hafnium zirconate (HfZrO₄) in Pc, No. 7, C_O, ordered alloy, ground-state structure in each charge state by DFT-HSE06 (remark: the supercell may bias an open shell's anisotropy; a charge isn't stable at this strain; not checked against measurements) → thermodynamic transition level ε(+3/+2) relative to the valence band maximum under +2% biaxial strain in the (001) plane 3.127 eV
cubic strontium titanium trioxide in Pm-3m, No. 221, Fe_Ti by DFT-HSE06 (remark: a further charge may be stable; this method missed its lab check) → lowest thermodynamically stable charge state -2 e
diamond cubic elemental silicon in Fd-3m, No. 227, Coᵢ–Al_Si pair, charge 0, spin 1, about C3v symmetry, nucleus: Si with 3 Si at 2.35 Å, 1 Al at 2.47 Å and 1 Co at 2.70 Å, 2.7 Å from the atom with the most spin, mean of 3 alike by r²SCAN on HSE06 geometries (remark: the isotropic part lacks core polarization) → ²⁹Si Fermi contact term -18.1 MHz, ²⁹Si dipolar hyperfine coupling T (A∥ = a_iso + 2T) -1.65 MHz
reduced-density amorphous InGaZnO₄ (ρ = 5.24 g cm⁻³), In atom (bonded to 4 O at 2.05 to 2.10 Å), defect-free, melt-quenched sample 5 by LAK on r²SCAN geometries (remark: such values missed their lab check, which had only other elements; a learned potential made the glass) → indium-115 quadrupolar coupling C_Q 297 MHz
SiF₂ adsorbate on a clean RuAl(110) substrate, 1.00 intact molecules per nm² by vdW-DF2 → minimum Si-Ru distance between adsorbate Si and surface Ru 2.42 Å
Mo(CO)₆(g) + 2 O₃(g) → Mo(s) + 6 CO₂(g) by r²SCAN+rVV10//rev-vdW-DF2 (remark: this method missed its lab check, putting depositions too far uphill) → electronic energy change of the reaction, ΔE -17.73 eV, reaction Gibbs energy at 200 °C with all gaseous species at partial pressures of 1 bar -19.11 eV, reaction Gibbs energy at 300 °C with all gaseous species at partial pressures of 1 bar -19.42 eV, reaction Gibbs energy at 400 °C with all gaseous species at partial pressures of 1 bar -19.73 eV
gas-phase reaction between BCl₃ and SiF₂ yielding the insertion product BCl₂SiClF₂ by ωB97M-V//ωB97X-D3(BJ) → heat of reaction ΔH at 298 K -126.4 kJ/mol, ΔG_rxn (100 °C, 1 bar) -71.9 kJ/mol, ΔG_rxn (200 °C, 1 bar) -56.5 kJ/mol, ΔG_rxn (300 °C, 1 bar) -41.3 kJ/mol, ΔG_rxn (400 °C, 1 bar) -26.1 kJ/mol
Al(acac)Cl adsorbed on Al/Rh-terminated RhAl(110), acac: acetylacetonate by RPBE//rev-vdW-DF2 (remark: the same calculation in rev-vdW-DF2 missed its lab check) → formation energy referenced to solid Al and gas-phase CH₄, H₂O, HCl and H₂ 3.45 eV
the gas-phase silylation Ga(C2H5)3 + SiH4 → Ga(C2H5)2(SiH3) + C2H6 by ωB97M-V//ωB97X-D3(BJ) → Eckart κ(T) for the highest transition state at T = 100 °C 4.8, Eckart κ(T) for the highest transition state at T = 200 °C 2.4, Eckart κ(T) for the highest transition state at T = 300 °C 1.8, Eckart κ(T) for the highest transition state at T = 400 °C 1.5
SiClOC(CH3)(CHC(CH3)(O)) adsorbed on Si-terminated MnP-type RhSi(011) (axes b < a < c) by rev-vdW-DF2 → q_Bader(ads) -0.92 e, ΔWF on adsorption, 1.58 nm² per adsorbate -0.04 eV, highest harmonic vibrational frequency of the adsorbate 3066 cm^-1
amorphous SiO2 with 4.1 OH per nm², etch step (*O)3SiF + SF4(g) → (*O)2SiF2 + *OSF3 (SF4 breaking the Si-O back bond), at the Si that starts bonded to F at 1.58, O at 1.60, O at 1.61 and O at 1.63 Å, whose 1.60 Å bond breaks, 1.45 nm² cell by r²SCAN+rVV10 (remark: one patch of a glass that a learned potential made; one site of one small amorphous model; the reference surface relaxed to a lower form; the surface is metastable, as it has a lower form; charges from the smooth valence density) → total Bader charge of the gas-derived atoms in the adsorbed product state -0.29 e
β-gallium sesquioxide in C2/m, No. 12, As_O, As off-center from the threefold O site adjoining two tetrahedrally coordinated Ga, charge state -1, at 1×10²⁰ defects cm⁻³, direction-averaged, excluding scattering by free carriers by HSE06 (partly with r²SCAN force constants) + T-matrix and Boltzmann transport (remark: the same calculation in r2SCAN missed its lab check on dopants that give free carriers; the defect's scattering is probably a little low) → lattice thermal conductivity κL at 200 K 18.1 W/(m·K), lattice thermal conductivity κL at 400 K 9.47 W/(m·K), lattice thermal conductivity κL at 600 K 6.59 W/(m·K)
CH2CHCHCH2 adsorbed on Ru(10-11) by rev-vdW-DF2 → ZPE change on adsorption -0.06 eV, q_Bader(ads) -0.51 e, ΔWF on adsorption, 0.93 nm² per adsorbate -0.84 eV, highest harmonic vibrational frequency of the adsorbate 3047 cm^-1
one adsorbed Cu atom at a B-type step (triangular microfacet) of Cu(111) with an alternating Cu–Ta step edge by DFT-PBEsol (remark: the same calculation in r2SCAN+rVV10 missed its lab check on barriers; the adatom is metastable, as it's lower once it enters or rearranges the surface; the added element's arrangement is assumed) → upper-terrace surface diffusion activation energy, hop mechanism 0.045 eV, migration barrier along the step bottom, by hopping 0.684 eV, energy barrier for an adatom at the upper step edge to hop down to the lower terrace 0.273 eV, saddle-point energy for hopping down the step relative to the terrace-diffusion saddle point -0.041 eV, push-out barrier for step descent, from the upper edge 0.111 eV, saddle-point energy for step descent by exchange relative to the terrace-diffusion saddle point -0.203 eV
the reaction SiH2Cl2* → SiH2Cl* + Cl* on Si-terminated C54-TiSi2(111) precovered with 3.7 N(CH3)2 per nm², 1.36 nm² cell by r²SCAN+rVV10//rev-vdW-DF2 (remark: the same calculation in rev-vdW-DF2 missed its lab check on clean surfaces' barriers; the layer rearranges into a higher form than its reference, and a lower one may exist; it binds differently on the clean surface; the clean surface's value is doubtful) → change in apparent activation energy relative to the clean surface, both measured from the gas phase 1.04 eV
additional F atom in a-W₂N, in one cell, at the most stable site, with nearby atoms W 2.14, W 2.29, N 2.39, W 2.51, W 2.61, W 2.70 Å away, without zero-point energy by DFT-r2SCAN (remark: not checked against measurements; a cell of the glass isn't fully settled; a most stable site has a host atom moved to another place, and a lower one may have been missed; a learned potential made the glass) → incorporation energy per atom at the most stable site (F₂ gas reference) -3.06 eV
clean Ru(0001) vs. amorphous HfO₂ with 6.7 OH/nm², initial uptake of HfCl4 after the inhibitor 2,2,6,6-tetramethyl-3,5-heptanedione (enol) (100 Pa; a full layer wherever it stays), precursor pressure of 10 Pa by transition-state theory on r²SCAN+rVV10 (no better than guessing on published processes) (remark: this method missed its lab check on sticking probabilities; first steps on ideal surfaces, not a film's selectivity; one patch of a glass that a learned potential made; the limits are for a further step that takes 1 s or no time; this approach missed its lab check on selectivity; uptake on Ru(0001) is rough) → lower limit of log_10[R_uptake(Ru(0001))/R_uptake(HfO₂)] at 150 °C 3.3, maximum log10 ratio of uptake rates, Ru(0001) over HfO₂, at 150 °C (upper bound) 5.5
C6* (chain) → CCCC* + C2* on Si-terminated Mo₃Si(110), chain-C6: a chain of bare carbon atoms by optB88-vdW//rev-vdW-DF2 (remark: not checked against measurements) → reaction energy relative to isolated adsorbed species, without coadsorbate interactions 0.08 eV
Nb in Im-3m, free-standing 2.35 nm thick (110) film, 10 atomic layers, 300 K, current along [1-1-1] by RPBE on rescaled r²SCAN geometries (remark: not checked against measurements) → ballistic conductance per width G/W at -0.2 eV relative to the Fermi level 47.1 G₀/nm, ballistic conductance per width G/W at -0.1 eV relative to the Fermi level 45.7 G₀/nm, ballistic conductance per width G/W at +0.1 eV relative to the Fermi level 41.4 G₀/nm, ballistic conductance per width G/W at +0.2 eV relative to the Fermi level 38.1 G₀/nm
gaseous RuH(PF3)3, name: hydridotris(trifluorophosphine)ruthenium by ωB97X-D3(BJ) → ∠(P–Ru–P)_max 102 deg
the gas-phase ligand exchange RuCl2(CO)3 + AlH3 → RuHCl(CO)3 + AlH2Cl by r²SCAN-D4//ωB97X-D3(BJ) (remark: not checked against measurements) → heat of reaction ΔH at 298 K -141.5 kJ/mol
gaseous InMe2(SH), name: dimethyl(sulfanyl)indium by binary-encounter-Bethe (BEB) theory on Hartree-Fock orbitals with an ωB97M-V threshold (remark: not checked against measurements) → k_ion (Maxwellian electrons, kBT = 2 eV) 5.2e-16 m³/s, k_ion (Maxwellian electrons, kBT = 3 eV) 3.8e-15 m³/s, k_ion (Maxwellian electrons, kBT = 5 eV) 2.2e-14 m³/s, k_ion (Maxwellian electrons, kBT = 10 eV) 1.1e-13 m³/s
V_O with 2 added H near the a-Al₂O₃/a-SiO₂ interface, in the amorphous Al₂O₃, 0.6 Å away from interface 1 by DFT-HSE06 (remark: one site in one model; includes a wider rearrangement of the stack; not checked against measurements) → passivation reaction energy referenced to H₂ molecules, with the Fermi level at mid-gap of amorphous Al₂O₃ (negative = exothermic) -1.15 eV
decomposition of surface-bound CH₃CH₂OH to surface-bound CH₃CHOH and H on Rh(111) with 6.0 coadsorbed Cl atoms per nm², 1.01 nm² surface supercell by rev-vdW-DF2 → dTS(C-H), breaking bond 1.58 Å, modulus of the imaginary harmonic frequency of the transition structure on a rigid slab 860 cm^-1, total net Bader charge of the adsorbed species in the TS geometry 0.11 e, zero-point energy correction to the forward activation energy -0.18 eV
gas-phase electron-impact dissociative ionization e + TaO₂Br → TaOBr⁺ + O + 2e by ωB97M-V//ωB97X-D3(BJ) (remark: not checked against measurements) → thermodynamic energy threshold E_thr at 0 K 14.77 eV
amorphous indium gallium zinc oxide with an atomic ratio of In:Ga:Zn = 2:1:1, O atom (bonded to 1 In, 1 Ga and 1 Zn; 3.59 Å from the defect) at an O vacancy holding two H (charge +2; as one H on metal and a hydroxyl; the missing O was bonded to 4 In; nearest metals In at 2.0 Å, In at 2.3 Å, In at 2.4 Å, In at 2.7 Å and In at 3.6 Å) by DFT-r2SCAN (remark: not checked against measurements; a learned potential made the glass; without the cell's charged background, about 0.2 eV higher per unit of positive charge; with the core hole its sign may differ) → initial-state contribution to the O 1s binding energy shift from the average over O atoms in the defect-free film -0.32 eV, initial-state ΔBE(O 1s) vs. the same atom without the defect 0.25 eV
cobalt metal (Co) in Fm-3m, No. 225, In_Co by RPBE → local magnetic moment on the solute atom -0.1 Bohr magnetons, defect-induced magnetic moment change ΔM -3.2 Bohr magnetons
rearranged form of bare β-Si3N4(0001), after replacing 2 N by 3 O at 2.0 places per nm², reaction 2 N(surface) + 3 H2O(g) → 3 O(surface) + 2 NH3(g), surface unit cell of 1.50 nm² by HSE06//r²SCAN+rVV10 (remark: not checked against measurements; a rebuilt layer, which a real surface needn't reach; its edge-sharing tetrahedra may be unusually reactive) → avg. reaction energy, zero to current coverage -5.49 eV, ΔEr averaged over the coverage interval starting at 1.3 nm⁻² and ending at this coverage -6.51 eV
gas-phase ion-pair formation e⁻ + GeMe2Br → GeMe2⁺ + Br⁻ + e⁻ by PBE0-D3(BJ)//ωB97X-D3(BJ) (remark: not checked against measurements) → thermodynamic energy threshold E_thr at 0 K 7.18 eV
gas-phase dissociative ionization e⁻ + Si(NMe2)3 → Si(NMe2)2 + NMe2⁺ + 2 e⁻ by B2GP-PLYP-D3(BJ)//ωB97X-D3(BJ) (remark: not checked against measurements; a ground state's spin is unsure; the ion is taken intact, though it has a lower isomer) → thermodynamic energy threshold E_thr at 0 K 10.84 eV
wurtzite AlN co-doped with Mg (16.7% of cation sites) and Hf (16.7% of cation sites), (0001)-oriented film at -3% biaxial strain, single Al₃₂Mg₈Hf₈N₄₈ special quasirandom structure, monodomain by r²SCAN+rVV10 → clamped-ion piezoelectric constant e33 -0.63 C m⁻², e33 (internal-strain contribution) 2.14 C m⁻², clamped-ion C33 448 GPa
metal-insulator-metal stack (amorphous HfO₂, TiN(001) electrodes, O excess of 5.2 atoms/nm²), O atom (bonded to 1 Ti at 1.80 Å and 2 Hf at 2.08 to 2.21 Å; bonded to the added Ti; 3.9 Å into the amorphous HfO2 from the electrode's outer plane) at Ti on Hf's site (2.6 Å into the amorphous HfO2 from the electrode's outer plane) in a stack by PBEsol ΔSCF on r²SCAN geometries (remark: atoms' shifts narrowly missed their lab check; one small model of the interface; the stack has a lower, rebuilt form; the oxide's binding energies are probably too high) → O 1s core-level binding energy referenced to EF and calibrated against one experimental peak 529.82 eV